At the HSE06 hybrid DFT level, PbGd12In3O24 [R-3] shows a theoretical E_gap with SO coupling of 1.11 eV. At the HSE06+D3 level, Pt2BP7F24 [Pm] shows a theoretical E_gap with SO coupling of 3.76 eV, a density ρ of 3.13 g cm⁻³ and an E_compound − E_competing phases of 68 meV/atom.